DFT results

[r2SCAN+rVV10] Ge4Te3S (space group R3m): bulk modulus = 39 GPa
[r2SCAN] HfNb2Mo (space group Immm): bulk modulus = 167 GPa
[r2SCAN] YIn₂ (space group I4₁/amd, tetragonal): bulk modulus = 60 GPa
[r2SCAN] τ-Ti₃Ni₂₀B₆: bulk modulus = 247 GPa
[r2SCAN+rVV10] Sc₂SbI₂ (space group R3̄m, rhombohedral): bulk modulus = 29 GPa
[r2SCAN] Fe3Se4S2 (space group Pm): bulk modulus = 132 GPa
[r2SCAN+rVV10] GdCuS₂ (space group P2₁/c, monoclinic): bulk modulus = 88 GPa
[r2SCAN] Mg₂OsCu₃ (space group R3̄m, rhombohedral): bulk modulus = 130 GPa
[r2SCAN] TiRh₄In₃ (space group I4/mmm, tetragonal): bulk modulus = 181 GPa
[r2SCAN+rVV10] RuZn₁₆Sn₁₅Sb₁₆As₁₆ (space group P1, triclinic): bulk modulus = 58 GPa
[r2SCAN] orthorhombic palladium diselenide (space group Pbca, orthorhombic): bulk modulus = 34 GPa
[r2SCAN] Lu17MnAl6O36 (space group P1): bulk modulus = 173 GPa
[r2SCAN] SrAu₂In₂ (space group Pnma, orthorhombic): bulk modulus = 64 GPa
[r2SCAN+rVV10] AuAsSe (space group Pnma, orthorhombic): bulk modulus = 60 GPa
[r2SCAN+D4] NbWS4 (space group Pmmn): bulk modulus = 54 GPa
[PBEsol] Ru3Ge (space group P4/mmm): bulk modulus = 288 GPa